When the recoil ejection of Al from the surface of clean Al(111) surface (kick 25° from the outward normal at a random open azimuth to the Al atom, which has 9 Al-Al bonds to the surface and is outermost, 0.83 nm² cell at 0 K, one trajectory after a recoil of 5.38 eV) is calculated with r2SCAN molecular dynamics, the force pulling the Al back (at 10.12 fs) is 0.68 eV/Å, the force pulling the Al back (at 19.36 fs) is 0.56 eV/Å, the force pulling the Al back (at 29.1 fs) is 0.70 eV/Å, the force pulling the Al back (at 39.37 fs) is 0.96 eV/Å, the force pulling the Al back (at 50.34 fs) is 1.14 eV/Å and the force pulling the Al back (at 62.27 fs) is 1.17 eV/Å.
We ran r2SCAN molecular dynamics on the recoil ejection of Al from the surface of bare RuAl(110) slab (kick along the outward normal to the Al atom, which has 6 Al-Ru and 4 Al-Al bonds to the surface and lies 0.01 Å below the highest atom, 1.00 nm² cell at 0 K, one trajectory after a recoil of 7.821 eV) and found that its force pulling the Al back (at 67.28 fs) is 0.98 eV/Å, its force pulling the Al back (at 80.96 fs) is 0.76 eV/Å and its force pulling the Al back (at 100.01 fs) is 0.54 eV/Å.